DFT results

PBEsol+DMFT gives C2 Hf1 Ti1 in Pmmn, orthorhombic a largest local d moment surviving at long times in the paramagnet of 0.000 μB, a largest instantaneous d-shell magnetic moment of 1.475 μB and a quasiparticle mass enhancement factor m*/m_b of 1.022.

PBEsol predicts that Se6 Sn2 Ti1 in R-3, rhombohedral has a density of states within about 0.2 eV of the Fermi energy of 0.395 states/eV per atom.

r²SCAN+D4 gives Ag1 F5 Ga1 Rb1 in Pmmm, orthorhombic (on the lattice of RbKGaF5) a minimum optical phonon frequency ω_min at the Γ point (imaginary modes negative) of -48.26 cm^-1, a mean clamped-ion dielectric constant of 2.131 and a mean long-wavelength refractive index of 1.460.

PBEsol gives La2 O5 Si1 in I41/amd, tetragonal a volume of 17 Å³ per atom.

HISS+SOC predicts that Cu3 Ir1 in P-6m2, hexagonal has a calculated bandgap energy of 0.0 eV.

PBEsol+U gives Ba2RuInO6 in Fm-3m (remark: not the ground state; doubtful) a hole effective mass m_h* harmonically averaged over directions of 2.056 m0.

LC-ωPBE predicts that Cd3ZnSTe3 in P3m1 has a calculated smallest direct gap of 5.687 eV.

PBEsol gives LuBS3 in C2/m a B_0 of 84 GPa.

HLE16 gives Ni1 O6 Se1 Sr1 in P312, trigonal (remark: doubtful) a mean clamped-ion dielectric constant of 5.878 and a mean long-wavelength refractive index of 2.425.

PET-OMat-S (machine-learned potential) predicts that H6 Ir1 Y1 in R-3m, rhombohedral (remark: without LO-TO splitting) has a highest optical phonon frequency at Γ of 2172 cm^-1.

B1WC gives 4H-ZnS in P63mc, hexagonal (+2.4% uniaxial strain along [11-20]) a calculated bandgap energy of 3.1 eV. As measured, unstrained ZnS (4H, P63mc) has a band gap of 3.85 eV.

PBEsol gives BaRhO6I in P312 an E_f of -1.3 eV atom⁻¹.